{"formula": "Li2O", "sg": "R-3m, rhombohedral", "case": "N incorporated on the O sublattice, 25% N-doped, under +2% (111) epitaxial strain", "xc": "PBEsol+D3(BJ)", "net spin moment of the cell [μB]": 1, "largest spin moment on one atom [μB]": 0.585}
{"formula": "CdNaP", "sg": "P63mc, hexagonal", "case": "neutral interstitial P, 24-atom supercell", "xc": "PBEsol", "remark": "doubtful: the moment doesn't fit the electron count, so bands are partly filled on this k-mesh", "net spin moment of the cell [μB]": 0.687, "largest spin moment on one atom [μB]": 0.075}
{"formula": "HfSiO4", "sg": "F-43m, cubic", "case": "B incorporated on the Si sublattice, 1 in every 4 substituted", "xc": "BLYP", "net spin moment of the cell [μB]": 1, "largest spin moment on one atom [μB]": 0.173}
{"formula": "CdMgF4", "sg": "Cmmm, orthorhombic", "case": "neutral Mg monovacancy, +1.5% biaxial strain in the (010) plane ({110} in the parent tetragonal cell), 24-atom supercell", "xc": "PBE+D3", "net spin moment of the cell [μB]": 0.000, "largest spin moment on one atom [μB]": 0.000}
{"formula": "Al2GaAs3", "sg": "P3m1, trigonal", "case": "neutral Ga monovacancy (site 1 of 2), 36-atom supercell", "xc": "LDA", "remark": "doubtful", "net spin moment of the cell [μB]": 0.368, "largest spin moment on one atom [μB]": 0.194}
{"formula": "nevskite (BiSe)", "case": "Pb incorporated on the Bi sublattice (site 1 of 3), 1 in every 18 substituted", "xc": "rev-vdW-DF2", "remark": "doubtful", "net spin moment of the cell [μB]": 0.480, "largest spin moment on one atom [μB]": 0.035}
{"formula": "wurtzite MgTe", "sg": "P63mc, hexagonal", "case": "As incorporated on the Te sublattice, 1 in every 18 substituted", "xc": "HSE06", "remark": "doubtful", "net spin moment of the cell [μB]": 1}
{"formula": "CoMgGeO4", "sg": "Imma, orthorhombic", "case": "Al incorporated on the Ge sublattice, 1 in every 4 substituted", "xc": "r2SCAN", "remark": "doubtful", "net spin moment of the cell [μB]": 0.003, "largest spin moment on one atom [μB]": 2.558}
{"formula": "LaYO3", "sg": "P3m1", "case": "N substituting for O (site 7 of 9), 11.1% N", "xc": "PBE", "remark": "doubtful: the moment doesn't fit the electron count, so bands are partly filled on this k-mesh", "net spin moment of the cell [μB]": 0.510, "largest spin moment on one atom [μB]": 0.259}
{"formula": "Al2AsSb", "sg": "P3m1", "case": "Te substituting for As, 1 in 9", "xc": "PBE", "remark": "doubtful", "net spin moment of the cell [μB]": 0.456, "largest spin moment on one atom [μB]": 0.011}
{"formula": "AlGa5N6", "sg": "P31m, trigonal", "case": "neutral N monovacancy (site 1 of 3), 36-atom supercell", "xc": "PBEsol", "remark": "doubtful: the moment doesn't fit the electron count, so bands are partly filled on this k-mesh", "net spin moment of the cell [μB]": 0.554, "largest spin moment on one atom [μB]": 0.047}
{"formula": "Sn4S7Se", "sg": "R3m, rhombohedral", "case": "As incorporated on the S sublattice (site 2 of 3), 14.3% As doping", "xc": "r2SCAN", "remark": "doubtful: the moment doesn't fit the electron count, so bands are partly filled on this k-mesh", "net spin moment of the cell [μB]": 0.502, "largest spin moment on one atom [μB]": 0.145}
{"formula": "W2ZnMgO8", "sg": "P2, monoclinic", "case": "Cl incorporated on the O sublattice (site 4 of 4), 1 in every 16 substituted", "xc": "PBE", "net spin moment of the cell [μB]": 1}
{"formula": "Al3Co3TaTi", "sg": "P-4m2, tetragonal", "case": "neutral Ti on the Ta site, 32-atom supercell", "xc": "PBEsol", "remark": "doubtful", "net spin moment of the cell [μB]": 0.845}
{"formula": "AlGaN2", "sg": "Cm, monoclinic", "case": "neutral interstitial Al, 36-atom supercell", "xc": "r²SCAN+D3(BJ)-ATM", "net spin moment of the cell [μB]": 1, "largest spin moment on one atom [μB]": 0.060}
{"formula": "HgCdS2", "sg": "P3m1, trigonal", "case": "neutral Hg monovacancy (site 2 of 3), 36-atom supercell", "xc": "WC", "remark": "doubtful: the moment doesn't fit the electron count, so bands are partly filled on this k-mesh", "net spin moment of the cell [μB]": 0.909, "largest spin moment on one atom [μB]": 0.162}
{"formula": "SnSiC2", "sg": "P3m1, trigonal", "case": "neutral Sn monovacancy (site 2 of 3), 36-atom supercell", "xc": "PBE", "remark": "doubtful: the moment doesn't fit the electron count, so bands are partly filled on this k-mesh", "net spin moment of the cell [μB]": 1.011, "largest spin moment on one atom [μB]": 0.352}
{"formula": "GaBNP", "sg": "P-6m2", "case": "C substituting for N, 1 in 9", "xc": "optB88-vdW", "net spin moment of the cell [μB]": 1, "largest spin moment on one atom [μB]": 0.696}
{"formula": "beta-Ge3N4", "sg": "P63/m", "case": "Bi substituting for Ge, 1 in 12", "xc": "PBE", "remark": "doubtful", "net spin moment of the cell [μB]": 0.333, "largest spin moment on one atom [μB]": 0.061}
{"formula": "Ga8Se5S3", "sg": "P3m1, trigonal", "case": "Fe incorporated on the Ga sublattice (site 7 of 8), 1 in every 24 substituted", "xc": "PBE+D3(BJ)", "remark": "doubtful: the moment doesn't fit the electron count, so bands are partly filled on this k-mesh", "net spin moment of the cell [μB]": 4.125, "largest spin moment on one atom [μB]": 3.110}
{"formula": "Sn3ZrS8", "sg": "R-3m, rhombohedral", "case": "P incorporated on the S sublattice (next to 3 Sn), 1 in every 16 substituted", "xc": "LAK", "net spin moment of the cell [μB]": 1, "largest spin moment on one atom [μB]": 0.296}
{"formula": "RbO3Cl", "sg": "R3m", "case": "Sr substituting for Rb, 25% Sr", "xc": "PBE", "net spin moment of the cell [μB]": 1, "largest spin moment on one atom [μB]": 0.098}
{"formula": "SnCs2I6", "sg": "Fm-3m, cubic", "case": "neutral Cs monovacancy, 36-atom supercell", "xc": "r²SCAN+D3(BJ)", "remark": "doubtful", "net spin moment of the cell [μB]": 0.993}
{"formula": "MgZn3O4", "sg": "P3m1", "case": "In substituting for Zn (site 1 of 3), 16.7% In", "xc": "revPBE+D3(BJ)", "remark": "doubtful", "net spin moment of the cell [μB]": 0.118, "largest spin moment on one atom [μB]": 0.022}
{"formula": "TiSnS3Se", "sg": "P3m1", "case": "neutral S vacancy (site 2 of 3), under +1.6% of biaxial strain in the (0001) plane, 24-atom cell", "xc": "r2SCAN", "net spin moment of the cell [μB]": 2, "largest spin moment on one atom [μB]": 0.568}
{"formula": "VTiHf2O8", "sg": "Pm, monoclinic", "case": "Cl incorporated on the O sublattice (site 3 of 8), 1 in every 16 substituted", "xc": "r2SCAN", "net spin moment of the cell [μB]": 3, "largest spin moment on one atom [μB]": 1.243}
{"formula": "Al2InN3", "sg": "P3m1, trigonal", "case": "Si incorporated on the Al sublattice (site 2 of 4), 1 in every 12 substituted", "xc": "r²SCAN+D4", "remark": "doubtful", "net spin moment of the cell [μB]": 0.002, "largest spin moment on one atom [μB]": 0.000}
{"formula": "calcite CaCO3", "case": "Al incorporated on the C sublattice, 25% Al doping", "xc": "SCAN", "net spin moment of the cell [μB]": 1, "largest spin moment on one atom [μB]": 0.286}
{"formula": "Ge3Si3N8", "sg": "P-6", "case": "S substituting for N (next to 2 Ge and 1 Si), 1 in 16", "xc": "PBEsol", "remark": "doubtful: the moment doesn't fit the electron count, so bands are partly filled on this k-mesh", "net spin moment of the cell [μB]": 0.842, "largest spin moment on one atom [μB]": 0.173}
{"formula": "calcite-type GaBO3", "case": "Zn incorporated on the Ga sublattice, 1 in every 8 substituted", "xc": "PBEsol", "remark": "doubtful", "net spin moment of the cell [μB]": 0.467, "largest spin moment on one atom [μB]": 0.038}
{"formula": "Cd3Mg3SeTe5", "sg": "P3m1, trigonal", "case": "In incorporated on the Cd sublattice (site 2 of 3), 11.1% In doping", "xc": "PBEsol+D3(BJ)", "remark": "doubtful", "net spin moment of the cell [μB]": 0.332, "largest spin moment on one atom [μB]": 0.049}
{"formula": "rock-salt RbF", "case": "S incorporated on the F sublattice, 1 in every 16 substituted", "xc": "PBEsol", "net spin moment of the cell [μB]": 1, "largest spin moment on one atom [μB]": 0.723}